SevenNet-0 (machine-learned potential) gives KCsO$_2$Cl [Cm, no. 8] (same cell size and shape as CsRbO$_2$Cl) a lowest q = 0 optical phonon frequency ν$_{opt}$ (minus sign if imaginary) of 51.38 cm⁻¹.

PET-OMat-S (machine-learned potential) predicts that LiKCsSb [R3m, no. 160] has a lowest q = 0 optical phonon frequency ν$_{opt}$ (minus sign if imaginary) of 54.89 cm⁻¹.